We ran r²SCAN on a barium-on-aluminum substitution (Ba_Al) in CuAu-ordered GaAlAs₂ (space group #115) (atomically ordered alloy) and found that its net atomic charge of Ba from Bader analysis, defect charge state -1 is 1.29 e.